Computed values

Q: What does rVV10 give for Sn₂VS₂Se₄ [P3m1, #156]?
A: The density is 5.135 g/cm³, the mean distance to the nearest neighbour is 2.637 Å, the lattice constant a is 3.760 Å, the lattice constant c is 17.65 Å and the mean distance from the V site to its 6 nearest neighbours is 2.540 Å.

Task: estimate the r2SCAN result for W4Nb3 [I4/mmm].
Answer: density 14.43 g/cm³, mean distance to the nearest neighbour 2.770 Å, lattice constant a 3.215 Å, lattice constant c 22.59 Å and mean distance from the W site to its 8 nearest neighbours 2.781 Å

Q: What does r2SCAN give for ZrSnNa₂S₄ [P2/m, #10]?
A: The density is 3.628 g/cm³, the mean distance to the nearest neighbour is 2.693 Å, the lattice constant a is 6.869 Å, the lattice constant b is 3.867 Å, the lattice constant c is 6.979 Å and the β of the conventional cell is 108.5 °.

Q: What does r2SCAN give for ZnRh₂Si [P4/mmm, #123]?
A: The density is 9.585 g/cm³, the mean distance to the nearest neighbour is 2.522 Å, the lattice constant a is 2.873 Å, the lattice constant c is 6.281 Å and the mean distance from the Si site to its 8 nearest neighbours is 2.473 Å.

Task: estimate the r2SCAN result for InTlCs₂Te₂ [Pm, #6] (2/2 superlattice).
Answer: density 5.076 g/cm³, mean distance to the nearest neighbour 3.344 Å, lattice constant a 6.598 Å, lattice constant b 4.911 Å, lattice constant c 16.97 Å and β of the conventional cell 90.06 °

Q: What does HSE06 give for CdSr₂TeO₆ [Fm3̄m, #225]?
A: The density is 6.102 g/cm³, the mean distance to the nearest neighbour is 2.134 Å, the lattice constant a is 8.226 Å and the mean distance from the Sr site to its 12 nearest neighbours is 2.912 Å.

Task: estimate the r2SCAN result for Ga₃BNAs₃ [Amm2, #38].
Answer: density 5.510 g/cm³, mean distance to the nearest neighbour 2.042 Å, lattice constant a 3.616 Å, lattice constant b 7.344 Å, lattice constant c 10.41 Å and mean distance from the B site to its 4 nearest neighbours 2.098 Å

Task: estimate the r2SCAN result for PbZnAg₂S₄ [I4̄, #82].
Answer: density 5.396 g/cm³, mean distance to the nearest neighbour 2.414 Å, lattice constant a 5.838 Å, lattice constant c 11.13 Å and mean distance from the Pb site to its 4 nearest neighbours 2.543 Å

Q: What does PBEsol give for Cd4SnSb [P4/mmm]?
A: The density is 7.149 g/cm³, the mean distance to the nearest neighbour is 2.971 Å, the lattice constant a is 4.549 Å, the lattice constant c is 7.746 Å and the mean distance from the Cd site to its 10 nearest neighbours is 3.256 Å.

Task: estimate the r2SCAN result for SnIn₂CdAs₄ [I4̄2m, #121].
Answer: density 5.551 g/cm³, mean distance to the nearest neighbour 2.633 Å, lattice constant a 6.127 Å, lattice constant c 12.12 Å and mean distance from the Sn site to its 4 nearest neighbours 2.623 Å

Task: estimate the r2SCAN result for HgCdPdRb₂Cl₈ [Cm, #8].
Answer: density 4.047 g/cm³, mean distance to the nearest neighbour 2.511 Å, lattice constant a 11.65 Å, lattice constant b 6.781 Å, lattice constant c 9.574 Å and β of the conventional cell 108.4 °

Q: What does r2SCAN give for Zn₂AuLa [R3m, #160]?
A: The density is 8.896 g/cm³, the mean distance to the nearest neighbour is 2.764 Å, the lattice constant a is 4.414 Å, the lattice constant c is 15.49 Å and the mean distance from the Au site to its 10 nearest neighbours is 2.934 Å.

Task: estimate the r2SCAN result for In₂Ag₃Cu [P1, #1].
Answer: density 9.522 g/cm³, mean distance to the nearest neighbour 2.849 Å, lattice constant a 5.044 Å, lattice constant b 5.149 Å, lattice constant c 5.553 Å and mean distance from Ag to its 12 nearest neighbours 2.939 Å

Q: What does HSE06 give for FeLaSr₂O₆ [Fm3̄m, #225] (remark: not the ground state)?
A: The density is 5.512 g/cm³, the mean distance to the nearest neighbour is 2.101 Å, the lattice constant a is 8.250 Å and the mean distance from the La site to its 6 nearest neighbours is 2.286 Å.

Task: estimate the r2SCAN result for Al₂Pt₂RuCoTi₂ [C222, #21].
Answer: density 10.24 g/cm³, mean distance to the nearest neighbour 2.640 Å, lattice constant a 5.906 Å, lattice constant b 6.512 Å, lattice constant c 5.900 Å and mean distance from Co to its 12 nearest neighbours 2.745 Å

Q: What does r2SCAN give for Mg₆SeO₅ [P31m, #157]?
A: The density is 3.127 g/cm³, the mean distance to the nearest neighbour is 2.014 Å, the lattice constant a is 5.903 Å, the lattice constant c is 5.362 Å, the mean distance from Se to its 4 nearest neighbours is 2.525 Å and the mean distance from O to its 4 nearest neighbours is 1.999 Å.

Task: estimate the HSE06 result for Sr6SiGeO2 [Imm2].
Answer: density 4.265 g/cm³, mean distance to the nearest neighbour 2.671 Å, lattice constant a 7.113 Å, lattice constant b 10.08 Å, lattice constant c 7.149 Å and mean distance from Si to its 12 nearest neighbours 3.574 Å

Q: What does r2SCAN give for BiBaAs [P2₁/m, #11]?
A: The density is 6.830 g/cm³, the β of the conventional cell is 102.5 ° and the mean distance from the Bi site to its 2 nearest neighbours is 3.057 Å.

Task: estimate the r2SCAN result for TiGa₂In₂N₅ [R3m, #160].
Answer: density 6.106 g/cm³, mean distance to the nearest neighbour 1.990 Å, lattice constant a 3.336 Å, lattice constant c 41.23 Å and mean distance from the Ti site to its 4 nearest neighbours 2.015 Å

Task: estimate the r2SCAN result for Au₂Pd₄MnMgN₂ [I4/mmm, #139] (remark: not the ground state).
Answer: density 11.04 g/cm³, mean distance to the nearest neighbour 2.193 Å, lattice constant a 5.914 Å, lattice constant c 7.974 Å and mean distance from the Pd site to its 2 nearest neighbours 2.093 Å

Task: estimate the r2SCAN result for AgCrSe₄ [P2/m, #10].
Answer: density 5.838 g/cm³, mean distance to the nearest neighbour 2.481 Å, lattice constant a 5.066 Å, lattice constant b 3.742 Å, lattice constant c 7.148 Å and β of the conventional cell 93.04 °

Q: What does r2SCAN give for InHg₂AgTe₃Se [Cm, #8]?
A: The density is 6.783 g/cm³, the mean distance to the nearest neighbour is 2.717 Å, the lattice constant a is 9.136 Å, the lattice constant b is 9.119 Å, the lattice constant c is 7.815 Å and the β of the conventional cell is 125.3 °.

Task: estimate the r2SCAN result for Ag₂CS₃ [P2₁/m, #11].
Answer: density 4.283 g/cm³, mean distance to the nearest neighbour 1.949 Å, lattice constant a 4.049 Å, lattice constant b 11.24 Å, lattice constant c 5.590 Å and β of the conventional cell 99.27 °

Q: What does r2SCAN+rVV10 give for PtP2O2 [R-3m] (at 3 GPa)?
A: The density is 6.545 g/cm³ and the mean distance to the nearest neighbour is 2.060 Å.

Task: estimate the r2SCAN result for Zn₂Hg₅Se₇ [I4̄m2, #119].
Answer: density 7.290 g/cm³, mean distance to the nearest neighbour 2.588 Å, lattice constant a 4.242 Å, lattice constant c 42.70 Å and mean distance from the Se site to its 4 nearest neighbours 2.615 Å

Task: estimate the r2SCAN result for InRh₂Ba [R3̄m, #166].
Answer: density 7.338 g/cm³, mean distance to the nearest neighbour 2.755 Å, lattice constant a 4.649 Å, lattice constant c 16.61 Å and mean distance from the In site to its 6 nearest neighbours 2.690 Å

Q: What does r2SCAN give for CdHg2Zn2Te5 [R3m]?
A: The density is 6.534 g/cm³, the mean distance to the nearest neighbour is 2.728 Å, the lattice constant a is 4.509 Å, the lattice constant c is 55.52 Å and the mean distance from the Cd site to its 4 nearest neighbours is 2.810 Å.

Q: What does PBEsol give for TeSe [C2]?
A: The density is 6.140 g/cm³, the mean distance to the nearest neighbour is 2.669 Å, the lattice constant a is 13.28 Å, the lattice constant b is 4.159 Å, the lattice constant c is 7.237 Å and the β of the conventional cell is 123.0 °.

Q: What does r2SCAN give for Al₆LuY [P6̄m2, #187]?
A: The density is 4.654 g/cm³, the mean distance to the nearest neighbour is 2.818 Å, the lattice constant a is 6.206 Å, the lattice constant c is 4.554 Å and the mean distance from the Lu site to its 12 nearest neighbours is 3.065 Å.

Task: estimate the r2SCAN result for InTi₃B [Pm3̄m, #221].
Answer: density 5.557 g/cm³, mean distance to the nearest neighbour 2.337 Å, lattice constant a 4.317 Å and mean distance from the In site to its 12 nearest neighbours 3.053 Å

Q: What does r2SCAN+D3(BJ) give for Zr₃S₅Se [R3, #146]?
A: The density is 4.069 g/cm³, the mean distance to the nearest neighbour is 2.575 Å, the lattice constant a is 6.390 Å, the lattice constant c is 17.76 Å and the mean distance from the Zr site to its 6 nearest neighbours is 2.584 Å.

Task: estimate the r2SCAN result for Pt₅PdGe₃ [Amm2, #38].
Answer: density 15.55 g/cm³, mean distance to the nearest neighbour 2.499 Å, lattice constant a 3.634 Å, lattice constant b 11.55 Å, lattice constant c 6.611 Å and mean distance from Pt to its 10 nearest neighbours 2.774 Å